N9 Sr1 Y2 Zr6 (P-3m1, No. 164) was studied in r²SCAN, where its formation energy equals -1.9 eV/atom.
Within r2SCAN+U, O16 W7 (Imm2, No. 44) is found to have a formation energy of -2.0 eV/atom.
Within r²SCAN, Hg2 Ni1 S1 (R3m, No. 160) is found to have a formation energy of -0.1 eV/atom.
Ge3MoTe3O2F16 (C2) was studied in r2SCAN+rVV10, where its formation energy equals -2.3 eV/atom.
Hf2N2Te (Immm) was studied in HSE06, where its formation energy equals -1.5 eV/atom.
N5 Pb2 Zr6 (R-3m, No. 166) was studied in r2SCAN+rVV10, where its formation energy equals -1.6 eV/atom.
Within r2SCAN+rVV10, WTe4O5F20 (P-1) is found to have a formation energy of -2.1 eV/atom.
Within r2SCAN+rVV10, BaTaO2N (barium tantalum oxynitride) (Cmcm, No. 63) is found to have a formation energy of -2.6 eV/atom.